Computed values

[HSE06+D3(BJ)] GaCl (gallium monochloride) (space group No. 63), uniaxial ε_[001] = +1.6%, ε⊥ = 0 (remark: doubtful: it relaxed to a cell whose proportions differ from the given one's by over 8%): calculated Eg = 1.22 eV
[LAK] Tl2YLaS4 (space group No. 10), (001) biaxial strain, ε∥ = +2.4%, ε⊥ = 0: calculated minimum vertical band gap = 2.554 eV